Simulation summary

Calculations on an added Hf atom (bonded to 6 O at 1.98 to 2.22 Å; 1.1 Å into the amorphous SiO2 from the interface) at interstitial Hf (charge 0; 1.1 Å into the amorphous SiO2 from the interface) in a stack of interface model of monoclinic HfO₂(001) on a-SiO₂ with HSE06 (remark: one small model of the interface; includes a wider rearrangement of the stack; atoms move off their sites) yield a ground-state Hf partial charge from intrinsic atomic orbitals of 1.61 e.

Calculations on a Hf atom (bonded to 6 O at 1.99 to 2.23 Å; 0.4 Å into the amorphous SiO2 from the SiO2/HfO2 interface nearest the channel's lower face) in a stack of Al-doped HfO₂/SiO₂ gate stack on Si(001) with HSE06 (remark: one small model of the interface) yield a ground-state Hf partial charge from intrinsic atomic orbitals of 1.65 e.

Calculations on a Hf atom (bonded to 7 O at 2.07 to 2.26 Å; 5.2 Å into the amorphous HfO2 from the interface at the N face (000-1) of GaN) in a stack of HfO₂/GaN(0001) stack with HSE06 (remark: one small model of the interface) yield a ground-state Hf partial charge from intrinsic atomic orbitals of 1.59 e.

With HSE06, we obtain for a Hf atom (bonded to 6 O at 1.93 to 2.79 Å; 2.5 Å from the defect's centre; 1.1 Å into the amorphous HfO2 from the interface) at an O vacancy (charge +2; 1.0 Å into the amorphous Al2O3 from the interface) in a stack of a-HfO₂/a-Al₂O₃ stack (remark: one small model of the interface; includes a wider rearrangement of the stack) a ground-state Hf partial charge from intrinsic atomic orbitals of 1.60 e.

Calculations on a Hf atom (bonded to 6 O at 2.01 to 2.28 Å; 4.3 Å into the amorphous HfO2 from the interface) in a stack of HfO₂ on InAs(001) with In termination with HSE06 (remark: one small model of the interface) yield a ground-state Hf partial charge from intrinsic atomic orbitals of 1.54 e.